{"formula": "K₃InBr₄", "sg": "I4/mmm, tetragonal", "xc": "HSE06 hybrid DFT", "Voigt–Reuss–Hill shear modulus [GPa]": 7.31, "VRH-averaged elastic modulus E [GPa]": 18.86, "C11 [GPa]": 33.48, "C12 [GPa]": 5.78, "C13 [GPa]": 5.95, "C33 [GPa]": 33.02}
{"formula": "LaCoNiP₂", "sg": "I4̄m2, tetragonal", "case": "(100) facet, d_slab = 5.7 Å", "xc": "DFT (PBEsol)", "vacuum work function [eV]": 3.77}
{"formula": "YGaO₃", "sg": "R3̄c, rhombohedral", "xc": "rSCAN", "harmonic average of the effective mass of holes over crystal directions [m0]": 1.167}
{"formula": "Ti₄Zr₂C₅", "sg": "R3̄m, rhombohedral", "case": "neutral antisite titanium on the zirconium sublattice, relative to the pure elements, supercell of 33 atoms", "xc": "r2SCAN meta-GGA", "defect formation energy [eV]": 0.74}
{"formula": "SrTl", "sg": "Pm3̄m, cubic", "xc": "rMS-RPBEl", "DOS within ~0.2 eV of E_F [states/eV per atom]": 0.545, "avg. Fermi velocity v_F [10⁵ m/s]": 8.449}
{"formula": "VW₃", "sg": "Immm, orthorhombic", "xc": "r2SCAN+SOC", "calculated energy gap [eV]": 0.00}
{"formula": "MnGa₂S₃Te", "sg": "P1, triclinic", "case": "zinc on the gallium site (site 1 of 2), 1/10 substitution", "xc": "PBEsol+DMFT", "largest paramagnetic-state d-shell local moment at long times [μB]": 4.760, "largest instantaneous d-electron local moment [μB]": 4.786}
{"formula": "Nb8B4Sn2SeS", "sg": "Imm2", "xc": "N12", "remark": "doubtful: the average over energy may be far from the value at the Fermi level itself, and can even change the other way", "DOS within ~0.4 eV of E_F [states/eV per atom]": 0.421}
{"formula": "CoAuSn₆", "sg": "R3̄, rhombohedral", "case": "platinum on the gold site, 1/4 substitution", "xc": "DFT-LDA", "DOS within ~0.4 eV of E_F [states/eV per atom]": 0.581}
{"formula": "CaP4", "sg": "P21/c", "case": "(010) surface, 10.3 Å film", "xc": "BLYP", "electron affinity χ [eV]": 3.37}
{"formula": "V₃Mo₂Rh", "sg": "P4/mmm, tetragonal", "xc": "DFT (PBEsol)", "remark": "without LO-TO splitting", "highest phonon wavenumber at q = 0 (without LO–TO splitting) [1/cm]": 301}
{"formula": "Ag₂TlAlS₄", "sg": "I4̄, tetragonal", "case": "germanium on the aluminum site, 1/4 substitution", "xc": "PET-OMat-S+D3(BJ) (machine-learned potential)", "ΔE_sub [eV]": 2.04}
{"formula": "Ta₅V₂C₇", "sg": "R3̄m, rhombohedral", "xc": "HSE06 hybrid DFT", "DOS within ~0.4 eV of E_F [states/eV per atom]": 0.289}
{"formula": "Y₃NiSn₅", "sg": "P6̄2m, hexagonal", "case": "(101̄0) facet, d_slab = 19.9 Å", "xc": "DFT-LDA", "DOS within ~0.2 eV of E_F [states/eV per atom]": 0.562}
{"formula": "ZnWO₄", "sg": "P2₁/c, monoclinic", "case": "(001) facet, d_slab = 10.3 Å", "xc": "HISS", "electron affinity χ [eV]": 4.65}
{"formula": "La₃Au₄Sn₂", "sg": "C2/m, monoclinic", "case": "(010) facet, d_slab = 7.0 Å", "xc": "DFT (PBEsol)", "surface energy [J/m²]": 1.18}